Calculated properties

When monoclinic HfZrTa2O8 (No. 6) is calculated with rev-vdW-DF2, the density of states within about 0.4 eV of the Fermi energy is 0.411 states/eV per atom.
We ran PBE on hexagonal diamond (carbon) and found that its K_0 is 433 GPa. Experimentally, C (diamond, Fd-3m) has a bulk modulus of 443 GPa.
When trigonal Zn2Sc2S5 (No. 164) is calculated with LDA, the E_form is -1.4 eV per atom.
When monoclinic Ga3As3N8 (No. 6) is calculated with PBE, the average volume per atom is 13 A^3/atom.